Calculated properties

Within ωB97X-D3(BJ), gaseous OsBr (name: osmium monobromide) is found to have a Hirshfeld charge on the Os atom of 0.11 e, a Hirshfeld charge on the Br atom of -0.11 e, a Hirshfeld spin population on the Os atom of 2.79 and a Hirshfeld spin population on the Br atom of 0.21.

Within r²SCAN+rVV10, the reaction O-H* + CoCp2 → O-Co(C5H5)* + CpH (CoCp2 = bis(cyclopentadienyl)cobalt) at a full inhibitor layer of acetic acid (bound by AcOH + OH* → C2H3O2* + H2O; 3.4 per nm²), less one molecule per cell, on amorphous SiO2 surface bearing 4.1 OH groups per nm² (1.45 nm² cell) (remark: one patch of a glass that a learned potential made; the slab has a lower form) is found to have a Bader charge of the reacting O atom at the transition state of -1.46 e, a Bader charge of the reacting H atom at the transition state of 0.45 e, a Bader charge of the reacting Co atom at the transition state of 0.91 e and a Bader charge of the reacting C atom at the transition state of -0.21 e.

MoO2Cl2 adsorbed on amorphous HfO2 surface bearing 6.7 OH groups per nm² (1.19 nm² cell) was studied in transition-state theory on HSE06-D3(BJ)//r²SCAN+rVV10 (remark: not checked against measurements; one patch of a glass that a learned potential made), where its Arrhenius activation energy of molecular desorption (250 °C) equals 1.77 eV, its log10 of the rate constant of molecular desorption in s⁻¹ (150 °C) equals -2.8, its log10 of the rate constant of molecular desorption in s⁻¹ (250 °C) equals 1.3, its log10 of the rate constant of molecular desorption in s⁻¹ (350 °C) equals 4.0 and its log10 of the rate constant of molecular desorption in s⁻¹ (450 °C) equals 5.9.

the elementary step SiHCl3* → SiHCl2* + Cl* on NiSi(111) (Ni/Si termination, Si precoverage 2.6 nm⁻²) (1.16 nm² cell) was studied in optB88-vdW//rev-vdW-DF2 (remark: the same calculation in rev-vdW-DF2 missed its lab check on clean surfaces' barriers; the clean surface was searched harder than the layer), where its energy of the transition state less that on the clean surface, both relative to the gas equals 0.46 eV.

The B-O interstitial pair in aluminium (Al) (Fm-3m, #225) (108-site supercell, 3.22 Å apart, sharing 1 host neighbour, B beside 6 Al, O beside 4 Al) was studied in PBEsol on rescaled r²SCAN geometries (remark: not checked against measurements; takes r2SCAN's k-mesh correction, which is too large for this functional), where its binding energy (positive if they attract) equals 0.148 eV.

An O atom (of a hydroxyl; neighbours Ga at 2.00 Å (which has 5 O), In at 2.28 Å (5 O); H at 0.982 Å; 0.98 Å from the defect) at interstitial H (charge +1; as a hydroxyl; nearest metals Ga at 2.4 Å, In at 2.6 Å, Ga at 2.8 Å, Ga at 2.9 Å and Zn at 3.0 Å) in glassy InGaZnO4 (1 eV broadening, energy scale calibrated to ZnO's measured peak) was studied in r²SCAN with half a core hole (remark: such values missed their lab check; a learned potential made the glass; includes a lasting rearrangement of the glass), where its onset of the O K-edge absorption (where the cross-section reaches 0.25 Mb) equals 533.25 eV, its centroid of the O K-edge absorption (over 528 to 548 eV) equals 539.95 eV, its peak energy of the O K-edge absorption (1st of 2 peaks) equals 534.7 eV and its peak energy of the O K-edge absorption (2nd of 2 peaks) equals 540.2 eV.

SiH2(NHtBu)2 adsorbed on fluorinated monoclinic ZrO2(-111), with 18.0 F per nm² (coverage 0.75 per nm², intact) was studied in r²SCAN+rVV10 (remark: not checked against measurements; the surface is metastable, as it has a lower form; a bond of the surface opens), where its adsorption energy (negative if bound) equals -1.10 eV.

Within r²SCAN+rVV10//rev-vdW-DF2, NHN on the mixed hafnium/nitrogen-terminated HfN (100) surface (remark: the same calculation in rev-vdW-DF2 missed its lab check; the program warned about an electronic state) is found to have a formation energy (against NH3(g) and H2(g)) of 0.83 eV.

bismuth-doped SiGe (F-43m) with a dopant concentration of 2.2×10²⁰ atoms/cm³ (0.926% of the germanium replaced) (ordered alloy, periodic array of neutral dopants, at the undoped r2SCAN lattice, no spin-orbit coupling) was studied in DFT (r2SCAN) (remark: the same calculation in HSE06 missed its lab check), where its optical effective mass (undoped host with as many electrons in rigid bands) equals 0.315 m_e and its unscreened plasma energy (undoped host with as many electrons in rigid bands) equals 0.974 eV.

Within r²SCAN+rVV10, ZnEt2 adsorbed on bare θ-TaN(0001), ending in Ta (coverage 1.12 per nm², reacted: split into ZnC2H5 (on Ta) and C2H5 (on Ta), 1 Zn-C bond opened) (remark: this method missed its lab check; the surface is metastable, as it has a lower form; other products may be lower) is found to have a reactive adsorption energy from the gas (negative if exothermic) of -4.19 eV.

Cr on Mo's site beside O on S's site in free-standing monolayer 2H-MoS2 was studied in hybrid DFT (HSE06), where its most stable charge with Fermi level in mid gap equals 0.00 e, its highest stable charge equals 0.00 e and its lowest stable charge equals -1 e.

An O atom (bonded to 2 In and 1 Zn; 2.96 Å from the defect) at an O vacancy (charge 0; the missing O was bonded to 3 In and 1 Zn; nearest metals In at 1.7 Å, In at 2.1 Å, Zn at 2.3 Å, In at 2.4 Å and Zn at 3.3 Å) in amorphous In-Ga-Zn oxide (In:Ga:Zn = 4:1:1) was studied in HSE06 on r²SCAN geometries (remark: such values missed their lab check; a learned potential made the glass; it may ionize in a larger cell), where its quadrupole coupling C_Q of ¹⁷O equals 4.55 MHz.

MgGa2 (Pbam, #55) (r2SCAN structure, axes c < a < b) was studied in r²SCAN + SOC + Boltzmann transport with a constant mean free path (remark: the same calculation in r2SCAN missed its lab check; so anisotropic that a polycrystal's value can lie far from the mean), where its ordinary weak-field Hall coefficient at 295 K (negative if electron-like) (field along a) equals 1.03 ×10⁻¹⁰ m³/C, its ordinary weak-field Hall coefficient at 295 K (negative if electron-like) (field along b) equals -1.12 ×10⁻¹⁰ m³/C, its ordinary weak-field Hall coefficient at 295 K (negative if electron-like) (field along c) equals 9.06 ×10⁻¹⁰ m³/C and its ordinary weak-field Hall coefficient at 295 K (negative if electron-like) (averaged over directions) equals 2.99 ×10⁻¹⁰ m³/C.

the gas-phase reaction GeCl(NH2)3 → Ge(NH2)3 + Cl was studied in PBE0-D3(BJ), where its bond dissociation enthalpy at 298 K equals 409.2 kJ/mol and its reaction entropy at 298 K and 1 bar equals 132 J/(mol K).

Zn_i at the 90° Shockley partial in elemental silicon (Si) (Fd-3m, #227) (Burgers vector 1/6⟨112⟩, line along ⟨110⟩, glide plane (111), core structure: glide set, with the double-period reconstruction, one defect per 15.4 Å of line) was studied in HSE06 on r²SCAN geometries (remark: not checked against measurements), where its most stable charge state (at the core, Fermi level at mid-gap) equals 0.00 e, its most stable charge state (in the bulk, Fermi level at mid-gap) equals 1 e, its transition level above the bulk valence band (+2/+1, at the core) equals 0.12 eV, its transition level above the bulk valence band (+1/0, at the core) equals 0.30 eV, its transition level above the bulk valence band (+2/+1, in the bulk) equals 0.34 eV and its transition level above the bulk valence band (+1/0, in the bulk) equals 0.74 eV.

Within ωB97M-V//r²SCAN+rVV10, the reaction [C5H9O2]* + Mo(CO)6 → [C5H9O2]Mo(CO)5* + CO at a full inhibitor layer of pivalic acid (bound by tBuCOOH + OH* → C5H9O2* + H2O; 3.6 per nm²) on amorphous Al2O3 surface bearing 7.2 OH groups per nm² (1.11 nm² cell) (remark: not checked against measurements; one patch of a glass that a learned potential made; the slab has a lower form) is found to have a transition-state energy (relative to the separated reactants) of 1.19 eV, an activation barrier (from the adsorbed state) of 1.60 eV, a reaction energy (from the separated reactants to the adsorbed products) of 0.74 eV and a reaction energy (from the separated reactants to the separated products) of 0.91 eV.

Within G₀W₀@r²SCAN + r²SCAN relaxation energies, substitutional sulfur in germanium-I (remark: an unsure finite-size correction; spin-orbit coupling matters here, and is left out; a charge may not be stable; not converged with the cell's size; not checked against measurements) is found to have a transition level above valence band (+2/+1) of 0.18 eV. Experimentally, Ge (Fd-3m) has a defect level below the conduction band of 280 meV (for S, substitutional double donor, neutral state D0 (0/+)).

IrF2 on the mixed aluminum/iridium-terminated IrAl (110) surface was studied in RPBE//rev-vdW-DF2 (remark: the same calculation in rev-vdW-DF2 missed its lab check), where its formation energy (against Ir(s), HF(g) and H2(g)) equals 1.05 eV.

the vapor-phase elimination of atomic Br from GeCl2Br to give GeCl2 was studied in B2GP-PLYP-D3(BJ)//ωB97X-D3(BJ) (remark: not checked against measurements), where its bond dissociation energy at 0 K equals 1.39 eV.

MeOH adsorbed on bare Pt(111) (coverage 0.94 per nm², intact) was studied in RPBE (remark: the same calculation in r2SCAN+rVV10 missed its lab check), where its adsorption energy (negative if bound) equals -0.04 eV.

The etch step (*Ge)(*GeH)(*Si)Si(OH) + HCl(g) → (*Ge)(*GeH)(*Si)SiCl + H2O(g) (HCl replacing OH) on Si0.5Ge0.5(100) with coadsorbed OH (on every dimer Si) and H (on every dimer Ge) in an alternating-side pattern along the row (at the Si that starts bonded to O at 1.66, Si at 2.36, Ge at 2.40 and Ge at 2.47 Å, whose 1.66 Å bond breaks, 1.22 nm² cell) was studied in rev-vdW-DF2//r²SCAN+rVV10 (remark: r2SCAN+rVV10 missed its lab check on barriers; one random arrangement of the alloy), where its activation barrier (from the adsorbed state) equals 0.72 eV, its transition-state energy (relative to the separated reactants) equals 0.25 eV and its reverse barrier (from the adsorbed products) equals 0.89 eV.

Within harmonic transition-state theory on rev-vdW-DF2, the reaction CH3C(CH2)C(CH2)(CH3)O* → dmbd* + O* on Ru(10-11) (dmbd: 2,3-dimethylbutadiene) (remark: this method missed its lab check on barriers) is found to have a log10 of the forward rate constant in s⁻¹ (200 °C) of 9.3, a log10 of the forward rate constant in s⁻¹ (300 °C) of 10.0, a log10 of the forward rate constant in s⁻¹ (400 °C) of 10.5 and a log10 of the backward rate constant in s⁻¹ (300 °C, per site at unit coverages) of -0.8.

Within DFT (r2SCAN), an extra carbon atom in an interstitial position near the SiO2/SiC(1-100) boundary (4H polytype) (0.9 Å into the 4H-SiC from interface 1, bonded to 3 C at charge +2, bonded to 3 C + 1 Si at charge -4) (remark: one site in one model; includes a wider rearrangement of the stack; the defect moves or rebonds away from this site; not converged with the cell's size; an unsure charge correction; the same calculation in HSE06 missed its lab check) is found to have a transition level above valence band of 4H-SiC (0/-2) of 1.70 eV and a transition level above valence band of 4H-SiC (-2/-3) of 2.28 eV.

gaseous TaCl(OMe)⁻ (triplet, anion of: chloro(methoxo)tantalum) was studied in ωB97M-V//ωB97X-D3(BJ) (remark: the singlet is spin-contaminated, so the true gap is probably about twice this; a ground state's spin is unsure), where its electronic energy of the singlet relative to the triplet equals 0.32 eV.

the gas-phase reaction AlCl2(OiPr) → AlCl(OiPr) + Cl was studied in r²SCAN-D4//PBE0-D3(BJ) (remark: not checked against measurements), where its bond dissociation enthalpy at 298 K equals 481.1 kJ/mol.

Substitutional Si on the As sublattice at an anti-phase boundary on (110) in gallium monoarsenide (GaAs) (F-43m, #216) (after sliding sideways from the ideal structure, charge -1) was studied in PBEsol on rescaled r²SCAN geometries (VASP) (remark: not checked against measurements), where its segregation energy (on the site nearest the fault plane, negative if bound) equals -0.374 eV.

An O atom (bonded to 4 In; 3.98 Å from the defect) at an O vacancy holding two H (charge +2; as one H on metal and a hydroxyl; the missing O was bonded to 4 In; nearest metals In at 1.9 Å, In at 2.2 Å, In at 2.3 Å, In at 2.5 Å and In at 3.7 Å) in glassy In2O3 was studied in LAK on r²SCAN geometries (remark: such values missed their lab check; a learned potential made the glass), where its quadrupole coupling C_Q of ¹⁷O equals 1.92 MHz.

Within ωB97M-V//ωB97X-D3(BJ), WF3Cl⁺ → WF3⁺ + Cl (gas phase) (remark: not checked against measurements; a ground state's spin is unsure; spin-contaminated) is found to have a dissociation energy at 0 K of 3.64 eV.

SiICH3 on the mixed silicon/titanium-terminated Ti5Si3 (0001) surface was studied in rev-vdW-DF2 (remark: the program warned about an electronic state), where its shortest bond from adsorbate C to surface Ti equals 2.60 Å, its shortest bond from adsorbate H to surface Ti equals 2.09 Å, its shortest bond from adsorbate Si to surface Ti equals 2.42 Å, its shortest bond from adsorbate I to surface Ti equals 2.80 Å, its longest C-H bond length within the adsorbate equals 1.13 Å and its C-Si bond length within the adsorbate equals 1.92 Å.

the reaction cyclo[C(CCH)CCHCHCH]* + O* → cyclo[C(CCH)CCCHCH]* + OH* on Ir(211) was studied in rev-vdW-DF2 (remark: not checked against measurements), where its reaction energy (each species adsorbed separately) equals 0.76 eV.

Within hybrid DFT (HSE06), HfNi2Si2 (I4/mmm) (remark: not checked against measurements) is found to have a product ρλ of resistivity and mean free path (constant mean free path, along a) of 12.0 ×10⁻¹⁶ Ω m², a product ρλ of resistivity and mean free path (constant mean free path, along c) of 7.17 ×10⁻¹⁶ Ω m² and a product ρλ of resistivity and mean free path (constant mean free path, averaged over directions) of 9.80 ×10⁻¹⁶ Ω m².

An N atom (bonded to 2 Al at 1.88 to 1.90 Å and 2 Ga at 1.97 Å; 1.3 Å into the Al0.25Ga0.75N from the interface at the metal face (0001) of Al0.25Ga0.75N) in a stack of Si3N4 on the polar faces of Al0.25Ga0.75N was studied in HSE06 ΔSCF (remark: atoms' shifts narrowly missed their lab check; one small model of the interface), where its core-level N 1s binding-energy shift (relative to the mean line inside the Al0.25Ga0.75N) equals -0.18 eV.